Calculated properties

1. NaAgSe (space group F-43m): PET-OMAD-S+D3(BJ) (machine-learned potential) lowest zone-center optical phonon frequency (negative if imaginary) 102.9 cm⁻¹
2. Ba₄PBr₅ (space group Immm): EV93 (remark: doubtful) harmonic mean of the directional hole effective masses 3.130 m_0
3. B2 AuMg (space group Pm3̄m), +2.25% biaxial strain parallel to (001), zero out-of-plane strain: PBEsol (remark: without LO-TO splitting) maximum zone-center phonon frequency (no LO-TO splitting) 185 cm⁻¹
4. ZrTiZn (space group P4/mmm): r2SCAN ρ0λ along c 19.66 10⁻¹⁶ Ω m²
5. PbTe₃ (space group P4/mmm): PBEsol calculated energy band gap 0.00 eV
6. In₂Ga₅Sb₇ (space group I4̄m2): r2SCAN (remark: without LO-TO splitting) maximum zone-center phonon frequency (no LO-TO splitting) 221 cm⁻¹
7. LuScIn₄S₈ (space group C2/m), biaxially strained by -1% in the (010) plane: PBEsol lowest zone-center optical phonon frequency (negative if imaginary) 47.10 cm⁻¹
8. ordered AlP₀.₂As₀.₈ (space group I4̄): PET-OMAD-S (machine-learned potential) E_f -0.46 eV per atom
9. YZr₂Rh₃ (space group P4/mmm): PBEsol density of electronic states g(E) within roughly 0.4 eV on either side of the Fermi level 0.811 states/eV per atom
10. KRhF₆ (space group R3̄), under 5 GPa pressure: MS0 net magnetization 0.25 μ_B/atom
11. copper molybdate-III (space group P1̄), -4.5% biaxial strain parallel to (010), zero out-of-plane strain: r2SCAN (remark: not the ground state) lowest zone-center optical phonon frequency (negative if imaginary) 123.6 cm⁻¹
12. CsRb₃AuICl₂ (space group Pm): PBEsol Debye temperature (elastic) 120.4 K
13. Y4Se3S3 (space group Pmc21): TM me* 0.39 m_0
14. Sr₈BaLaZn₂ (space group I4/mmm): WC calculated energy band gap 0.00 eV
15. HfVSe₃Te (space group P3m1): rVV10 (remark: without LO-TO splitting) maximum zone-center phonon frequency (no LO-TO splitting) 245 cm⁻¹
16. ordered Cd₀.₂₅Hg₀.₇₅S (space group P4̄3m): HSE06 calculated energy band gap 0.65 eV
17. ordered CaAuP₀.₅Sb₀.₅ (space group P3m1), under 4 GPa pressure: r2SCAN relative change in volume ΔV/V0 -6.410 %
18. Ba2TaSnO6 (space group Fm-3m): MACE-MPA-0 (machine-learned potential) (remark: without LO-TO splitting) maximum zone-center phonon frequency (no LO-TO splitting) 614 cm⁻¹
19. Zr₂Au₃ (space group P4/nmm): PBEsol mean atomic volume 18.7 A^3/atom
20. GaPOTeSe₂ (space group P1): SevenNet-l3i5 (machine-learned potential) lowest zone-center optical phonon frequency (negative if imaginary) 38.88 cm⁻¹
21. InAl₂NP₂ (space group Imm2), under 4 GPa pressure: r2SCAN largest In–ligand distance in the first coordination shell 2.504 Å, relative change in volume ΔV/V0 -3.504 %
22. Ir₅Ni (space group P4/mmm): HSE06 lowest zone-center optical phonon frequency (negative if imaginary) 83.61 cm⁻¹
23. LaCo₂B₂ (space group I4/mmm), biaxially strained by -2% in the (001) plane: PBEsol density of electronic states g(E) within roughly 0.2 eV on either side of the Fermi level 0.461 states/eV per atom, Drude plasma energy ħω_p averaged over directions 4.001 eV, Drude ħω_p (ab-plane component) 3.690 eV, bare c-axis plasma frequency ωp,c 4.559 eV, orientationally averaged ρλ figure of merit 12.99 10⁻¹⁶ Ω m², ab-plane ρ × λ 14.91 10⁻¹⁶ Ω m²
24. BiCuSeO (space group P4/nmm): r2SCAN calculated minimum vertical band gap 0.637 eV
25. BaAgGe₃ (space group I4mm): r2SCAN calculated energy band gap 0.00 eV
26. ordered PbBrI₀.₂₅Cl₀.₇₅ (space group Cm): LDA me* 0.64 m_0
27. ordered Sn₀.₅Si₀.₅P (space group Cm): HSE06+D3(BJ) calculated energy band gap 0.60 eV
28. Ca₄Pt₂FeNiN₂ (space group I4/mmm), biaxially strained by -0.8% in the (001) plane: r2SCAN lowest zone-center optical phonon frequency (negative if imaginary) 34.50 cm⁻¹
29. CoZn₂Al₆ (space group P6̄2m): SevenNet-0 (machine-learned potential) (remark: doubtful: it relaxed to a cell whose proportions differ from the given one's by over 8%) mean atomic volume 15.9 A^3/atom
30. Al₂GeTe (space group I4̄2d): optPBE-vdW E_f -0.27 eV per atom
31. BaPb2F6 (space group Immm): MGGAC calculated energy band gap 4.78 eV
32. tetragonal silver gallium sulfide: PBE0 calculated energy band gap 2.92 eV [expt.: band gap = 2.7 eV (300 K, thermal gap)]